Simulation summary

Compound; Space group; Theory; Result
SrCuF6; P-1, no. 2; r²SCAN; "pressure coefficient of the band gap dE_g/dP -6.1 meV/GPa; theoretical derivative of the band gap with respect to ln V 0.30 eV; theoretical dE_g^dir/d ln V 0.00 eV; logarithmic derivative of the magnetic moment with respect to volume -0.14; B 49.0 GPa"
SrMg10Ag2; Fmmm, no. 69; r²SCAN; ΔHf -0.1 eV per atom